Computed values

formula, space group, system, functional, remark, result
Ba3Sr3Ca, P63/m, -, GGA-PBEsol, -, electronic DOS in a window of about ±0.4 eV centered on the Fermi energy 1.510 states/eV per atom
Ca-Y-Ag-Al compound CaYAgAl, "F-43m, cubic", "(110) facet, 7.7 Å thick film", HSE, -, electronic DOS in a window of about ±0.2 eV centered on the Fermi energy 0.541 states/eV per atom
GeSn2Te4, "P-1, triclinic", "substitutional Al on the Sn site, 1 in every 10 substituted", MACE-MPA-0 (machine-learned potential), -, substitution energy -0.30 eV
As2Ga6NSb3, "Pm, monoclinic", -, LDA, -, electronic DOS in a window of about ±0.4 eV centered on the Fermi energy 0.158 states/eV per atom
Al5AsSe2Te2, "Immm, orthorhombic", -, optB88-vdW, -, electronic DOS in a window of about ±0.4 eV centered on the Fermi energy 0.344 states/eV per atom
Co-Ni compound Co13Ni3, "Amm2, orthorhombic", "neutral vacant Co site (site 4 of 7), simulation box of 32 atoms", r²SCAN, -, electronic DOS in a window of about ±0.4 eV centered on the Fermi energy 0.800 states/eV per atom; spin polarization near E_F -67.43 %; net μ_spin per cell 49.43 μ_B; maximum atom-resolved spin moment 1.957 μ_B
WAlO4, C2/m, -, SG4, -, theoretical max. energy gap near E_F 1.087 eV; theoretical E_gap (HOMO-LUMO) 1.087 eV
Ba4Bi2S (barium bismuth sulfide), "C2/m, monoclinic", "(110) facet, 8.9 Å thick film", GGA-PBEsol, -, surface formation energy 0.42 J/m^2
CuV2F12 (copper vanadium fluoride), "P-1, triclinic", "2D form, N = 2 layers", r²SCAN+D3(BJ), -, cleaving energy 0.21 J/m^2
VMoS3Se, Cm, -, HSE06+D3(BJ), -, theoretical E_gap 0.00 eV
LiScI4 (lithium scandium iodide), "C2/m, monoclinic", "2D form, N = 2 layers", HSE06+D3, doubtful, conduction-band effective mass 0.73 m_0
(010)-oriented AsGa2InSb2 surface, "Cm, monoclinic", 6.5 Å thick film, LDA, doubtful: it includes the strain energy of another functional's geometry, surface formation energy 0.65 J/m^2
As2Te, "P-3m1, trigonal", "neutral vacant As site (site 1 of 3), simulation box of 63 atoms", MS-B86bl, doubtful, net μ_spin per cell 0.435 μ_B; maximum atom-resolved spin moment 0.015 μ_B
(11-20)-oriented Ba3PoSe2 surface, "P-3m1, trigonal", 9.5 Å thick film, HSE, -, theoretical E_gap 2.37 eV
Ti-Co-Al compound TiCo5Al4, "P4/mmm, tetragonal", -, GGA-PBEsol, -, electronic DOS in a window of about ±0.2 eV centered on the Fermi energy 0.578 states/eV per atom; spin polarization near E_F 11.43 %; Hill shear modulus 96.17 GPa; Young's modulus (Voigt–Reuss–Hill average) 247.3 GPa; elastic constant C11 260.7 GPa; elastic constant C12 174.2 GPa
ordered BaSe1.5S0.5, "P1, triclinic", "neutral vacant Ba site (site 2 of 2), simulation box of 36 atoms", HSE, -, theoretical max. energy gap near E_F 1.609 eV; theoretical E_gap (HOMO-LUMO) 0.000 eV